Task: estimate the G0W0@r2SCAN, before the exciton result for CdMgSiSe4 (I-4, tetragonal).
Answer: theoretical QP gap Eg (G₀W₀, no e–h interaction) 3.35 eV